DFT results

[PBEsol ΔSCF on r2SCAN+rVV10 geometries] clean (111) surface of copper, Br atom (in BrH2Si; bonded to Si, and to Cu of the surface) of reacted SiH2Br2 (split into BrH2Si (on Cu) and Br (on Cu)), adsorbate coverage of 1.14 per nm² (remark: not checked against measurements; other products may be lower): Br 3d5/2 binding energy shift relative to Br bonded to Si in gas-phase SiH2Br2 (work function of the adsorbate-free surface added) = -2.44 eV